the IrCuAl₂(110) surface (space group Cmme) (IrCuAl₂ termination above IrCuAl₂) was studied in r²SCAN, where its outer atoms move out from slab middle (Ir) equals -0.15 Å and its outer atoms move out from slab middle (Cu) equals -0.03 Å.

The (110) surface of Ti2C (space group Fd-3m) (ending in half a plane of Ti2C over Ti2C and Ti2C) was studied in r²SCAN, where its outer atoms move out from slab middle (Ti) equals -0.11 Å and its outer atoms move out from slab middle (C) equals -0.08 Å.

the MgSiTeO₆(101̄0) surface (space group P3̄1c) (SiO₂ (out of SiTeO₂) termination above 2 O, Te (out of SiTeO₂) and 2 O) was studied in r²SCAN, where its outer atoms move out from slab middle (O) equals 0.11 Å and its outer atoms move out from slab middle (Si) equals -0.45 Å.

the Sc₃MgRh₂(101) surface (space group P4/mmm) (Rh termination above Sc) was studied in r²SCAN, where its outer atoms move out from slab middle (Rh) equals -0.48 Å.

The (01-12) surface of BaCaAg2As2 (space group P-3m1) (ending in Ag over As) was studied in r²SCAN+rVV10, where its outer atoms move out from slab middle (Ag) equals -0.15 Å.

Within r²SCAN+rVV10, the Cs₃AsSe₄(011) surface (space group Pnma) (a half layer of Se termination above Se) is found to have an outer atoms move out from slab middle (Se) of 0.10 Å.

The (100) surface of Zn5SeS4 (space group I-4m2) (ending in Zn5SeS4 over Zn5SeS4) was studied in r²SCAN, where its outer atoms move out from slab middle (S) equals 0.09 Å and its outer atoms move out from slab middle (Se) equals 0.28 Å.

the L10 VPt(101) surface (VPt termination above VPt) was studied in r²SCAN, where its outer atoms move out from slab middle (Pt) equals -0.03 Å and its outer atoms move out from slab middle (V) equals -0.01 Å.